{"compound": "perovskite KVF3", "space_group": "Pm-3m", "system": "element: V", "method": "r2SCAN+U (U by linear response)", "electronic band gap from r²SCAN with its own on-site U and no intersite V [eV]": 5.11}
{"compound": "γ-Co2SiO4", "system": "element: Co", "method": "r2SCAN+U (U by linear response)", "electronic band gap from r²SCAN with its own on-site U and no intersite V [eV]": 4.45}